1. MgSc<sub>4</sub>CdAl<sub>2</sub> in R-3m, #166, magnesium-site indium (InMg), 1/4 substitution: optB88-vdW (remark: doubtful: it includes the strain energy of another functional's geometry) substitution energy -0.59 eV
2. L11 PtCu(10-10) slab, 4.7 Å thick layer: PBE density of states within about 0.2 eV of the Fermi level 0.919 states/eV per atom
3. magnesium aluminate in R3m, #160, aluminum-site silicon (SiAl) (4-fold site), 1/8 substitution: r2SCAN (remark: doubtful: it includes the strain energy of another functional's geometry) substitution energy 4.30 eV
4. Pt<sub>2</sub>GeSi in Pmc2<sub>1</sub>, #26: r2SCAN density of states within about 0.4 eV of the Fermi level 0.235 states/eV per atom
5. W<sub>4</sub>GaS<sub>8</sub>(001) slab in F-43m, #216, 14.7 Å thick layer: PBE surface energy 0.39 J/m²
6. CdPbO<sub>2</sub> in P4mm, #99: r2SCAN+rVV10 calculated band gap 0.49 eV
7. PbO, sheet: HSE06 electron affinity 1.74 eV
8. akimotoite (magnesium metasilicate), (11-20) surface, 9.6 Å thick layer: PBE mean distance to the nearest neighbour 1.792 Å, distance between the film's outermost nuclei 9.197 Å, shortest distance between two atoms 1.628 Å
9. SnGe4SeTe4 in Cm, neutral Te vacancy (site 1 of 4), 30-atom cell: optB88-vdW calculated gap between filled and empty levels 0.000 eV
10. SnSi<sub>3</sub> in P-4m2, #115, neutral silicon interstitial (Si<sub>i</sub>), 32-atom supercell, Sn-rich conditions: SevenNet-0 (machine-learned potential) formation energy 1.84 eV
11. YScB<sub>4</sub> in Pmmm, #47: MACE-MPA-0 (machine-learned potential) energy of mixing from ScB2 and YB2 in the P6/mmm structure 36.38 meV/atom
12. SnSiGe<sub>2</sub> in R3m, #160, silicon-site indium (InSi), 1/7 substitution: optB86b-vdW (remark: doubtful) density of states within about 0.4 eV of the Fermi level 0.137 states/eV per atom